Calculated properties

Within GGA-PBEsol, the band of the bend of CH bonded to two C and Ir (the 4th highest in wavenumber of 5 such; 2 modes per cell) at the reacting site after the step O-H* + Ir(MeCp)(chd) → O-Ir(chd)* + MeCpH (chd = 1,3-cyclohexadiene) on (101) surface of α-cristobalite SiO₂ with 4.9 Q³ silanols/nm² (computational cell 1.6 nm² in area) (remark: not checked against measurements; the product may have lower forms; rough, from few k-points) is found to have an IR intensity per cell summed over both in-plane directions of 2.6 km/mol.
The band of the scissor of NH2 bonded to Ru and Si (one mode per cell) at the reacting site after the step Ru(chd)(CO)3 → Ru(chd)(CO)2* + CO (chd = 1,3-cyclohexadiene) on (0001)-oriented β-Si₃N₄ with 6.0 NH₂ and 6.0 NH surface species per nm² (computational cell 1.5 nm² in area) was studied in GGA-PBEsol (remark: not checked against measurements; the product may have lower forms), where its integrated IR absorption intensity per cell, polarised along the surface normal equals 1.5 km/mol.
The band of the Si-O stretch of O bonded to Mo and Si (mixed with the symmetric Mo-O stretch of O bonded to Mo and Si; the higher in wavenumber of 2 such; one mode per cell) at the reacting site after the step O-H* + O-MoO2Cl* → (O)2MoO2* + HCl (earlier: MoO2Cl2 binds at O-H and loses Cl as HCl) on Si(100)-(2×1), with one OH and one H on each dimer, and every OH on the same side of the row (1.2 nm² cell) was studied in rev-vdW-DF2 (remark: not checked against measurements; the product may have lower forms), where its integrated IR absorption intensity per cell, polarised along the surface normal equals 89 km/mol.
Within rev-vdW-DF2, the band of the Al-O stretch of OH bonded to two Al and Hf (one mode per cell) at the reacting site after the step O-H* + HfI4 → O-HfI3* + HI on hydroxylated α-Al2O3(0001), with 15.3 bridging OH per nm² (1.4 nm² cell) (remark: not checked against measurements; the product may have lower forms; less sure, as it couples to atoms that were held) is found to have an integrated IR absorption intensity per cell, polarised along the surface normal of 35 km/mol.
Within r²SCAN+rVV10, the band of the rock of CH3 bonded to N (mixed with the skeletal bend at N bonded to two C and two La; the 4th highest in wavenumber of 4 such; one mode per cell) at the reacting site after the step SiMe3(NMe2) → SiMe3* + NMe2* on bare hexagonal La2O3(0001) (1.2 nm² cell) (remark: not checked against measurements; the product may have lower forms) is found to have an integrated IR absorption intensity per cell, polarised along the surface normal of 1.8 km/mol.
Within r²SCAN+rVV10, the band of the antisymmetric stretch of H bonded to Mo and Si (mixed with the symmetric stretch of H bonded to Mo and Si; 2 modes per cell) at the reacting site before the step SiH3* → SiH2* + H* (earlier: SiH4 dissociates at its bond to H) on clean (110) surface of molybdenum (computational cell 1.1 nm² in area) (remark: not checked against measurements) is found to have an integrated IR absorption intensity per cell, polarised along the surface normal of 3.0 km/mol.
The band of the C-C stretch of CH bonded to two C and Ru (mixed with the bend of CH bonded to two C and Ru; the 5th highest in wavenumber of 5 such; one mode per cell) at the reacting site after the step RuCp2 → Ru(C5H5)* + C5H5* on clean (0001) surface of ruthenium (computational cell 1.0 nm² in area) was studied in r²SCAN+rVV10 (remark: not checked against measurements; the product may have lower forms), where its integrated IR absorption intensity per cell, polarised along the surface normal equals 0.0 km/mol.
Within rev-vdW-DF2, the band of the skeletal bend at N bonded to two C and two Ir (mixed with the skeletal bend at Ir bonded to 9 Ir and N; the 3rd highest in wavenumber of 3 such; one mode per cell) at the reacting site before the step NMe2* + H* → HNMe2 (earlier: HNMe2 dissociates at a bond to H) on bare Ir(111) (1.0 nm² cell) (remark: not checked against measurements) is found to have an integrated IR absorption intensity per cell, polarised along the surface normal of 0.0 km/mol.
The band of the bend of OH bonded to Ga and In (mixed with the bend of OH bonded to two Zn; the 3rd highest in wavenumber of 3 such; one mode per cell) at the reacting site after the step O-H* + AlMe3 → O-AlMe2* + CH4 on InGaZnO₄ (amorphous, surface OH: 6.9 nm⁻²) (computational cell 1.2 nm² in area) was studied in rev-vdW-DF2 (remark: not checked against measurements; one small patch, and a learned potential made the glass; the product may have lower forms), where its integrated IR absorption intensity per cell, polarised along the surface normal equals 0.1 km/mol.
The band of the bend of OH bonded to two Hf (the 6th highest in wavenumber of 7 such; 2 modes per cell) at the reacting site before the step O-H* + O-Hf(OH)3* → (O)2Hf(OH)2* + H2O (earlier: HfCl4 binds at O-H and loses Cl as HCl, then H2O replaces the grafted group's Cl with OH, releasing HCl (three times)) on OH-covered monoclinic HfO₂(1̄11) (2.3 terminal OH nm⁻², 2.3 bridging OH nm⁻²) (computational cell 1.3 nm² in area) was studied in r²SCAN+rVV10 (remark: not checked against measurements), where its integrated IR absorption intensity per cell, polarised along the surface normal equals 74 km/mol.
The band of the antisymmetric Hf-N stretch of N bonded to two C and Hf (mixed with the N-C stretch of CH2 bonded to C and N; one mode per cell) at the reacting site after the step Ge-H* + Hf(NEtMe)4 → Ge-Hf(NEtMe)3* + HNEtMe on H-saturated Ge(100)-2×1 (two H per dimer, one on each Ge) (computational cell 1.3 nm² in area) was studied in GGA-PBEsol (remark: not checked against measurements; the product may have lower forms), where its integrated IR absorption intensity per cell, polarised along the surface normal equals 0.2 km/mol.
The band of the bend of CH bonded to two C and Ru (mixed with the C-C stretch of CH bonded to two C and Ru; the 3rd highest in wavenumber of 6 such; 2 modes per cell) at the reacting site after the step RuCp2 → Ru(C5H5)* + C5H5* on bare Ta(110) (1.2 nm² cell) was studied in r²SCAN+rVV10 (remark: not checked against measurements; the product may have lower forms), where its integrated IR absorption intensity per cell, polarised along the surface normal equals 0.1 km/mol.